DFT results

Formula & Symmetry & System & Functional & Remark & Result \\
\hline
Ba3SnTe4 & Pmm2 & - & SevenNet-0 (machine-learned potential) & - & shear modulus (Hill average) 9.77 GPa; Young's modulus (Hill average) 26.44 GPa; Poisson's ratio (Hill average) 0.353; longitudinal speed of sound in a polycrystal 2.898 km/s; transverse speed of sound in a polycrystal 1.380 km/s; elastic Debye temperature 132.8 K \\
AlCoPt$_3$Ti$_3$ & C222 & - & DFT (PBEsol) & - & volume 14.5 Å³ per atom \\
Ba$_4$Bi$_3$LiO$_{12}$ & Im-3m & +2% uniaxial strain along [111], other dimensions held & DFT (r2SCAN) & doubtful: two programs disagree under PBEsol & calculated band gap 0.84 eV \\
Ba2Pd4As3Sb & P-4m2 & - & DFT (LDA) & - & density of states within about 0.2 eV of the Fermi level 0.590 states/eV per atom \\
Mg$_2$Pt$_3$Sc$_2$ & R-3m & - & SCAN+rVV10 & - & volume 18.0 Å³ per atom \\
ErLaMg$_2$ & Fm-3m & - & DFT (PBEsol) & - & calculated band gap 0.00 eV \\
α-CF4 & C2/c & at 4 GPa & r2SCAN+D3(BJ) & - & mean electron mass 0.65 electron masses \\
Ta$_5$W$_3$ & P4/mmm & -2.4% uniaxial strain along [001] & PET-OMAD-S (machine-learned potential) & - & energy relative to the unstrained cell 4.782 meV/atom; uniaxial stress, positive in tension -3.808 GPa \\
C$_{17}$H$_{13}$F$_3$O$_5$S & P-1 & at 2 GPa & TASK & doubtful & mean electron mass 4.53 electron masses \\
Al$_3$Mo$_2$ & I4/mmm & at 6 GPa & DFT (r2SCAN) & - & change in volume -3.557 % \\
Ge$_2$La$_2$N$_2$PdPt & P-4m2 & +1.6% uniaxial strain along [110] & DFT (PBEsol) & - & density of states within about 0.2 eV of the Fermi level 0.394 states/eV per atom; energy relative to the unstrained cell 1.727 meV/atom; uniaxial stress, positive in tension 1.877 GPa \\
Hg3Mg3SSe5 & P3m1 & - & TASK & - & hole mass (harmonic mean over directions) 0.339 m_e \\